{"compound": "chalcopyrite silver aluminum selenide", "space_group": "I4̄2d", "system": "scandium atom occupying an aluminum lattice site, substituted fraction x = 1/10", "method": "r²SCAN", "substitution energy [eV]": -1.55}
{"compound": "Cu3Au-type VIr₃(311) surface", "system": "4.6 Å thick film", "method": "r²SCAN", "⟨d_NN⟩ [Å]": 2.514, "film thickness (nucleus to nucleus) [Å]": 3.404, "smallest interatomic separation [Å]": 2.371}